Calculated properties

Task: estimate the MS0 result for BaBiSbO₄ (C2/m) (remark: doubtful: it includes the strain energy of another functional's geometry).
Answer: energy of mixing from BaBi2O4 and BaSb2O4 in the C2/m structure -8.039 meV/atom